Compound	Case	Theory	Remark	Result
LaYO3 (001)/t-HfO2 (100) junction	-	r2SCAN+rVV10 with HSE06 band edges	-	valence-band offset (LaYO3 minus HfO2) -0.05 eV; conduction-band offset (LaYO3 minus HfO2) 0.00 eV
TiAl3 (112)/Ba4As2O (001)	-	r2SCAN+rVV10	this method failed a lab check: work of separation	work per unit area to separate the interface into two free surfaces 1.05 J/m2
NbB2 (10-11)/rhombohedral Ga2O3 (0001)	-	r2SCAN+rVV10	this method failed a lab check: work of separation	work per unit area to separate the interface into two free surfaces 1.29 J/m2
HfOs on amorphous Al2O3	-	DFT (r2SCAN)	a learned potential made the glass; this method failed a lab check: effective work function on HfO₂	effective work function 3.843 eV
N-terminated Ta2N (0001) covered by TiN (001)	-	r2SCAN+rVV10	-	reversible work per unit area to separate the interface into two free surfaces 2.03 J/m2; W_ad (capped at 2γ_metal) 2.03 J/m2; equilibrium interfacial distance d_0 1.96 angstrom
largely disordered La3Cr/a-HfO2, with 7 interfacial O atoms per nm²	-	DFT (r2SCAN)	a learned potential made the glass	work function of the separated electrode 2.779 eV
P in place of Ge at the interface of NiGe(001) on Ge(001)	1.03×10¹⁴ per cm²	DFT (r2SCAN)	the Fermi level reaches a band edge; an idealized interface; this method failed its lab check	ΔSBH for electrons (doped − undoped) -0.01 eV
Tm/SiGe (001) stack	-	r2SCAN with HSE06 band edges	4f levels left out	Schottky barrier height for electrons 0.26 eV; Schottky barrier height for holes 0.77 eV